Cd$_{2}$F$_{8}$Hf [I-42m] | r²SCAN+rVV10 | modulus of rigidity (G) 30 GPa | modulus of elasticity in tension 84 GPa